crystal; symmetry; case; functional; remark; result; experiment
Al3InP2As2; P3m1, trigonal; neutral aluminum-on-indium antisite defect (Al(In)), 72-site supercell, all Δμ = 0 relative to the elemental phases; r2SCAN+D4; -; formation energy -0.80 eV; -
Ge3Se2Te; P2_1/m, monoclinic; (010) face, slab thickness = 6.1 Å; DFT-LDA; -; electron affinity 4.51 eV; -
CaAs2; Pnma, orthorhombic; (010) face, slab thickness = 3.8 Å; HSE; -; calculated smallest direct gap 0.959 eV; -
LaZr2Ga2; I4/mmm; -; N12; -; density of states within about 0.4 eV of the Fermi level 1.189 states/eV per atom; -
PtSe; P42/m; -; HSE; -; calculated band gap 0.96 eV; -
AlNi4U; F-43m, cubic; neutral nickel-on-aluminum antisite defect (Ni(Al)), supercell size: 24 atoms; r²SCAN; -; "mean outward shift of the defect site's first shell of neighbours -0.015 Å; largest shift of a host atom 0.137 Å"; -
titanium; P6/mmm, hexagonal; substitutional scandium impurity (Sc(Ti)) (14-fold site), 1 out of 36; BEEF-vdW; -; density of states within about 0.4 eV of the Fermi level 1.183 states/eV per atom; -
CaFeGe2O6; C2/c; (001) surface, 7.8 Å film; PBEsol+DMFT; -; "largest lasting moment of a d shell in the paramagnet 3.877 μB; largest instantaneous moment of a d shell 3.894 μB"; -
Cu2Sb-type manganese aluminum germanide; P4/nmm, tetragonal; -; GGA-PBEsol; -; "density of states within about 0.4 eV of the Fermi level 0.564 states/eV per atom; spin polarisation near the Fermi level -38.66 %; largest spin moment on one atom 1.809 μB"; ordered moment 1.7 μB (Cu2Sb type, for Mn, M(I) site)
BiCuBa; P-6m2, hexagonal; (11-20) face, slab thickness = 11.6 Å; v2-sregTM; doubtful: the gap is so narrow that the bands may be crossed or inverted; calculated band gap 0.08 eV; -
Al6AgNiTi4; Imm2, orthorhombic; neutral silver-on-titanium antisite defect (Ag(Ti)) (next to 8 Al, 2 Ni and 2 Ti), 24-site supercell, all Δμ = 0 relative to the elemental phases; GGA-PBEsol; -; formation energy 1.64 eV; -
ordered Hf0.75Ti0.25O2; P-43m, cubic; nitrogen-for-oxygen substitution (N(O)) (3-fold site), 1 out of 16; TM; doubtful: it includes the strain energy of another functional's geometry; substitution energy 5.29 eV; -